DFT results

monoclinic Cu$_2$SnTe$_3$ (P2$_1$/m, no. 11) was studied in rev-vdW-DF2, where its density equals 6.585 g/cm³, its mean distance to the nearest neighbour equals 2.691 Å, its lattice constant a equals 7.391 Å, its lattice constant b equals 4.124 Å, its lattice constant c equals 10.55 Å and its β of the conventional cell equals 99.77 °. In the lab, Cu2SnTe3 (cubic, F-43m) shows a density of 6.29 g/cm³ (X-ray density, X-ray diffraction).

Within DFT (r2SCAN), tetragonal FeRu$_5$Si$_4$ (P4/mmm, no. 123) (remark: not the ground state) is found to have a density of 8.937 g/cm³, a mean distance to the nearest neighbour of 2.500 Å, a lattice constant a of 2.919 Å, a lattice constant c of 14.69 Å and a mean distance from the Fe site to its 14 nearest neighbours of 2.738 Å.

monoclinic Pt$_2$NbS$_6$ (C2/m, no. 12) was studied in rVV10, where its density equals 6.031 g/cm³, its mean distance to the nearest neighbour equals 2.443 Å, its lattice constant a equals 11.58 Å, its lattice constant b equals 3.572 Å, its lattice constant c equals 9.969 Å and its β of the conventional cell equals 115.5 °.

tetragonal ZrCrGe (I4/mmm, no. 139) was studied in DFT (r2SCAN) (remark: not the ground state; doubtful), where its density equals 7.355 g/cm³, its mean distance to the nearest neighbour equals 2.604 Å, its lattice constant a equals 3.754 Å, its lattice constant c equals 13.83 Å and its mean distance from the Cr site to its 8 nearest neighbours equals 2.600 Å.

hexagonal ZrNbCrC (P-6m2, no. 187) was studied in DFT (r2SCAN), where its density equals 6.855 g/cm³, its mean distance to the nearest neighbour equals 2.329 Å, its lattice constant a equals 3.053 Å, its lattice constant c equals 14.89 Å and its mean distance from the Nb site to its 12 nearest neighbours equals 3.061 Å.

Within DFT (r2SCAN), CdPbAs2 (I-42d) is found to have a density of 6.498 g/cm³, a mean distance to the nearest neighbour of 2.675 Å, a lattice constant a of 6.219 Å, a lattice constant c of 12.41 Å and a mean distance from the Pb site to its 4 nearest neighbours of 2.723 Å.

Within r2SCAN+D3(BJ), CuGaSe2 (Ibam) is found to have a density of 5.605 g/cm³, a mean distance to the nearest neighbour of 2.466 Å, a lattice constant a of 5.310 Å, a lattice constant b of 11.09 Å, a lattice constant c of 5.861 Å and a mean distance from the Cu site to its 8 nearest neighbours of 2.650 Å. Experiment gives CuGaSe2 (chalcopyrite, I-42d) a density of 5.56 g/cm³.

orthorhombic MoGaO$_4$ (Cmmm, no. 65) was studied in DFT (r2SCAN), where its density equals 6.064 g/cm³, its mean distance to the nearest neighbour equals 1.935 Å, its lattice constant a equals 6.447 Å, its lattice constant b equals 6.714 Å, its lattice constant c equals 2.906 Å and its mean distance from the Ga site to its 6 nearest neighbours equals 1.968 Å.

hexagonal ReNi$_7$ (P-6m2, no. 187) was studied in DFT (r2SCAN), where its density equals 11.32 g/cm³, its mean distance to the nearest neighbour equals 2.485 Å, its lattice constant a equals 4.979 Å, its lattice constant c equals 4.080 Å and its mean distance from the Re site to its 12 nearest neighbours equals 2.494 Å.

cubic manganese aluminum (MnAl) (Pm-3m, no. 221) (+0.5% (110) biaxial strain) was studied in DFT (r2SCAN), where its density equals 4.871 g/cm³, its mean distance to the nearest neighbour equals 2.621 Å, its shortest distance from Mn to its first shell of neighbours equals 2.621 Å, its longest distance from Mn to its first shell of neighbours equals 2.634 Å and its strain normal to the (110) plane equals -0.202 %. Experimentally, unstrained MnAl (τ (L1_0), P4/mmm) has a density of 5.2 g/cm³.

tetragonal zinc nitride fluoride (Zn$_2$NF) (I4$_1$/amd, no. 141) was studied in DFT (r2SCAN), where its density equals 6.145 g/cm³, its lattice constant a equals 4.139 Å, its lattice constant c equals 10.33 Å and its mean distance from the Zn site to its 5 nearest neighbours equals 2.120 Å.

Within DFT (r2SCAN), monoclinic Mg$_3$Cd$_2$S$_2$Te$_3$ (Cm, no. 8) is found to have a density of 4.173 g/cm³, a mean distance to the nearest neighbour of 2.607 Å, a lattice constant a of 22.97 Å, a lattice constant b of 4.386 Å, a lattice constant c of 6.097 Å and a β of the conventional cell of 105.2 °.

orthorhombic Ta$_4$IrZn$_3$ (Pmmm, no. 47) was studied in DFT (PBEsol), where its density equals 14.88 g/cm³, its mean distance to the nearest neighbour equals 2.786 Å, its lattice constant a equals 3.950 Å, its lattice constant b equals 3.951 Å, its lattice constant c equals 7.952 Å and its mean distance from the Ta site to its first shell of neighbours equals 2.934 Å.

Within DFT (r2SCAN), cubic Cu$_6$NAsBi$_2$ (Fm-3m, no. 225) is found to have a density of 8.940 g/cm³, a mean distance to the nearest neighbour of 2.224 Å, a lattice constant a of 8.706 Å and a mean distance from the Cu site to its first shell of neighbours of 1.952 Å.

Cu2TeSe6 (P-31m) was studied in DFT (PBEsol), where its density equals 6.701 g/cm³, its mean distance to the nearest neighbour equals 2.554 Å, its lattice constant a equals 6.604 Å, its lattice constant c equals 4.779 Å and its mean distance from the Cu site to its 6 nearest neighbours equals 2.523 Å.

Within DFT (PBEsol), tetragonal CeIrAl$_4$Ge$_2$ (P4/mmm, no. 123) is found to have a density of 6.698 g/cm³, a mean distance to the nearest neighbour of 2.561 Å, a lattice constant a of 4.258 Å, a lattice constant c of 8.006 Å and a mean distance from the Ge site to its first shell of neighbours of 2.354 Å.

hexagonal Ru$_7$Ni$_3$ (P-6m2, no. 187) was studied in DFT (PBEsol), where its density equals 11.64 g/cm³, its mean distance to the nearest neighbour equals 2.559 Å, its lattice constant a equals 2.660 Å, its lattice constant c equals 20.58 Å and its mean distance from the Ni site to its 12 nearest neighbours equals 2.608 Å.

Within DFT (r2SCAN), tetragonal Ba$_2$Mo$_2$NO$_5$ (P4/mmm, no. 123) is found to have a density of 7.070 g/cm³, a mean distance to the nearest neighbour of 2.166 Å, a lattice constant a of 4.037 Å, a lattice constant c of 8.080 Å and a mean distance from the Ba site to its 12 nearest neighbours of 2.855 Å.

Fe2Te3O12 (P21/c) was studied in DFT (r2SCAN) (remark: not the ground state), where its density equals 4.426 g/cm³, its mean distance to the nearest neighbour equals 1.833 Å, its lattice constant a equals 8.903 Å, its lattice constant b equals 9.334 Å, its lattice constant c equals 15.08 Å and its β of the conventional cell equals 124.7 °.

orthorhombic LiAg$_4$ (Immm, no. 71) was studied in DFT (r2SCAN), where its density equals 8.667 g/cm³, its mean distance to the nearest neighbour equals 2.819 Å, its lattice constant a equals 2.887 Å, its lattice constant b equals 4.066 Å, its lattice constant c equals 14.31 Å and its mean distance from the Li site to its 12 nearest neighbours equals 2.859 Å.

tetragonal TaAl$_8$ (I4/mmm, no. 139) was studied in DFT (PBEsol), where its density equals 4.545 g/cm³, its mean distance to the nearest neighbour equals 2.784 Å, its lattice constant a equals 8.703 Å, its lattice constant c equals 3.828 Å and its mean distance from the Ta site to its 12 nearest neighbours equals 2.809 Å.

Within DFT (PBEsol), K2LiMnH6 (P-3m1) is found to have a density of 1.834 g/cm³, a mean distance to the nearest neighbour of 1.921 Å, a lattice constant a of 5.611 Å, a lattice constant c of 4.854 Å and a mean distance from the K site to its 18 nearest neighbours of 3.127 Å.

Ag2CoAl3 (P4/mmm) was studied in DFT (r2SCAN), where its density equals 6.782 g/cm³, its mean distance to the nearest neighbour equals 2.624 Å, its lattice constant a equals 2.949 Å, its lattice constant c equals 10.01 Å and its mean distance from the Ag site to its 12 nearest neighbours equals 2.836 Å.

rhombohedral CaLi$_4$P$_2$ (R-3m, no. 166) was studied in DFT (r2SCAN), where its density equals 1.868 g/cm³, its mean distance to the nearest neighbour equals 2.557 Å, its lattice constant a equals 4.211 Å, its lattice constant c equals 22.54 Å and its mean distance from the Li site to its first shell of neighbours equals 2.635 Å.